AuHgNaSe$_2$ [Pccm] was studied in r2SCAN+rVV10, where its d$_{NN}$(Au–Se) equals 2.43 Å, its d$_{NN}$(Hg–Se) equals 2.71 Å and its d$_{NN}$(Na–Se) equals 2.94 Å. CrNi$_2$Se$_6$ [C2/m] was studied in r2SCAN+rVV10, where its ρλ product along the least favorable axis equals 60.3 ×10⁻¹⁶ Ω m² and its spin polarization P of the electric current equals 5 %. PbRbPS$_4$ [Pnma] was studied in r2SCAN+rVV10 shifted to the HSE06 gap, where its refractive index n along [100] at λ = 589 nm equals 2.38, its refractive index along the b axis at 589 nm equals 2.42 and its n$_c$(589 nm) equals 2.50. Within r2SCAN+rVV10, SnAu$_2$CaS$_4$ [I222] is found to have a V/N of 24 A^3/atom. Within r2SCAN+rVV10, Cu2MgAlTe4 [I-42m] is found to have an average Cu Bader charge of 0.25 e, an average Mg Bader charge of 1.59 e, an average Al Bader charge of 1.96 e and an average Te Bader charge of -1.01 e. Within r2SCAN+rVV10, GdNaFr$_2$I$_6$ [Fm$\bar{3}$m] is found to have a net spin moment of 0.7 μ_B/atom. Within HSE06 hybrid DFT, Ga2SnO4 [Ama2] is found to have a calculated smallest direct gap of 4.22 eV, a calculated energy gap including spin-orbit interaction of 4.15 eV and a calculated lowest direct energy gap with spin–orbit effects of 4.21 eV. Within r2SCAN meta-GGA, Hf4ZrMnSb2 [I4/mcm] is found to have an average Hf Bader charge of 1.05 e, an average Zr Bader charge of 0.80 e, an average Mn Bader charge of -1.60 e and an average Sb Bader charge of -1.70 e. Pd3Pt2Ga2 [C2/m] was studied in r2SCAN meta-GGA, where its bulk modulus B$_0$ equals 178 GPa. Within r2SCAN+rVV10, Ce4RuAt5 [C2/m] is found to have a Ce 5d electron count per atom (filled states) of 2.0, an occupied Ce 5d band center relative to the valence band maximum of -2.56 eV, a Ce 4f electron count per atom (filled states) of 1.2, an occupied Ce 4f band center relative to the valence band maximum of -0.49 eV, a Ru 4d electron count per atom (filled states) of 7.3 and an occupied Ru 4d band center relative to the valence band maximum of -2.25 eV. Within r2SCAN meta-GGA, InAgHf$_2$ [P4/mmm] is found to have an interband ε$_2$ at 3 eV of 13 and an interband ε$_2$ at 5 eV of 8.1. Within r2SCAN meta-GGA, Ga$_4$CuRh$_5$ [P4/mmm] is found to have a D(E$_F$) of 0.30 per eV per atom. Within r2SCAN meta-GGA, vacancy-ordered double perovskite PdK$_2$Cl$_6$ [Fm$\bar{3}$m] is found to have an elastic shear modulus of 9.4 GPa, a Young's modulus of 24.0 GPa, a Poisson's ratio of 0.27, a calculated density of 2.84 g/cc, a bulk modulus of 17.7 GPa and a universal anisotropy index A^U of 0.26. Within r2SCAN+rVV10, SnSO$_4$ [P$\bar{1}$] is found to have an average electron effective mass of 0.76 m_0. Mg$_3$CaGeN$_4$ [I4$_1$/a] was studied in r2SCAN meta-GGA, where its m$_h$* (ab plane) equals 4.4 m_0 and its hole eff. mass (c direction) equals 7.0 m_0. Within r2SCAN meta-GGA, Na$_2$CaS$_2$O$_8$ [C2/c] is found to have a S 3p electron count per atom (filled states) of 1.2, an occupied S 3p band center relative to the valence band maximum of -5.82 eV, an O 2p electron count per atom (filled states) of 5.0 and an occupied O 2p band center relative to the valence band maximum of -2.53 eV.